Calculated properties

- PbSb2O6-type SrSb2O6(10-10) surface [P-31m], outermost layer half a layer of SrO2, subsurface Sb: r²SCAN perpendicular relaxation of the outermost oxygen atoms away from the slab's central plane 0.00 Å, perpendicular relaxation of the outermost strontium atoms away from the slab's central plane -0.14 Å
- monoclinic MnSb2S4 [C2/m], (100) surface, ending in Sb over 2 S: r²SCAN+rVV10 perpendicular relaxation of the outermost antimony atoms away from the slab's central plane -0.12 Å
- O7 V1 Y3(011) surface [C222_1], outermost layer O, subsurface O, O and 3 O: r²SCAN perpendicular relaxation of the outermost oxygen atoms away from the slab's central plane 0.06 Å
- Al2 Mn1 Ni3(01-12) surface [P-3m1], outermost layer Al2 Mn1 Ni3, subsurface Al2 Mn1 Ni3: r²SCAN perpendicular relaxation of the outermost aluminum atoms away from the slab's central plane 0.05 Å, perpendicular relaxation of the outermost nickel atoms away from the slab's central plane -0.13 Å, perpendicular relaxation of the outermost manganese atoms away from the slab's central plane 0.12 Å
- tetragonal ZnF2(110) surface, outermost layer F, subsurface Zn2F2: r²SCAN perpendicular relaxation of the outermost fluorine atoms away from the slab's central plane -0.01 Å
- Ca3MnN3 [Cmcm], (001) surface, ending in Ca3MnN3 over Ca3MnN3: r²SCAN perpendicular relaxation of the outermost calcium atoms away from the slab's central plane -0.01 Å, perpendicular relaxation of the outermost manganese atoms away from the slab's central plane -0.09 Å, perpendicular relaxation of the outermost nitrogen atoms away from the slab's central plane -0.07 Å
- In1 O3 Si1(0001) surface [P-31m], outermost layer In, subsurface 3 O: r²SCAN perpendicular relaxation of the outermost indium atoms away from the slab's central plane 0.02 Å
- Br1 N1 Sr2(0001) surface [R-3m], outermost layer half a layer of Br, subsurface Sr: r²SCAN perpendicular relaxation of the outermost bromine atoms away from the slab's central plane -0.18 Å
- Ni1 P1 S1(110) surface [P2_13], outermost layer S, subsurface Ni2PS: r²SCAN perpendicular relaxation of the outermost sulfur atoms away from the slab's central plane 0.06 Å
- titanite-type CaSi2O5 [C2/c], (110) surface, ending in O over CaSi: r²SCAN perpendicular relaxation of the outermost oxygen atoms away from the slab's central plane -0.30 Å
- B1 Bi1 Co2 O10 P2(010) surface [P2_1/m], outermost layer half a layer of O, subsurface half a layer of O, P, Co, O, O, BiBO2, O, O, Co, P and 2 O: r²SCAN+U perpendicular relaxation of the outermost oxygen atoms away from the slab's central plane 0.03 Å
- BaSO4 [Pnma], (100) surface, ending in BaO over 3 O: r²SCAN perpendicular relaxation of the outermost oxygen atoms away from the slab's central plane -0.24 Å, perpendicular relaxation of the outermost barium atoms away from the slab's central plane -0.29 Å
- Ca1 F8 Zn3(010) surface [Cm], outermost layer Ca1 F8 Zn3, subsurface Ca1 F8 Zn3: r²SCAN perpendicular relaxation of the outermost calcium atoms away from the slab's central plane -0.24 Å
- C6 Hf5 Nb1(10-1) surface [C2/m], outermost layer C6 Hf5 Nb1, subsurface C6 Hf5 Nb1: r²SCAN perpendicular relaxation of the outermost carbon atoms away from the slab's central plane 0.00 Å, perpendicular relaxation of the outermost hafnium atoms away from the slab's central plane -0.08 Å, perpendicular relaxation of the outermost niobium atoms away from the slab's central plane -0.19 Å
- Fe2 O4 Y1(10-110) surface [R-3m], outermost layer O, subsurface Fe (out of FeO), O, O (out of FeO), Y, FeO and O: r²SCAN perpendicular relaxation of the outermost oxygen atoms away from the slab's central plane -0.38 Å
- apatite-type Ba5Mn3O12F(10-11) surface, outermost layer half a layer of O, subsurface Ba, half a layer of O and O: r²SCAN+U perpendicular relaxation of the outermost oxygen atoms away from the slab's central plane -0.12 Å